Task: estimate the HSE06 on r2SCAN geometries result for an In atom (with a share of the trapped electrons; neighbours O at 2.07, 2.30 and 2.56 Å; H at 2.07 Å; nearest metal In at 2.84 Å; 1.93 Å from the defect) at an O vacancy holding one H (charge -1; as H on metal; the missing O was bonded to 2 In and 1 Zn; nearest metals In at 1.9 Å, In at 2.0 Å, In at 2.6 Å, Ga at 3.2 Å and Ga at 3.3 Å) in amorphous phase of InGaZnO₄ (270 K/ps quench) (remark: such values missed their lab check, which had only other elements; a learned potential made the glass; metals trap two of the electrons, and in HSE06 such forms are almost never as stable as charge +1; includes a lasting rearrangement of the glass).
Answer: C_Q (e²qQ/h) of ¹¹⁵In -505 MHz and quadrupole asymmetry parameter η 0.17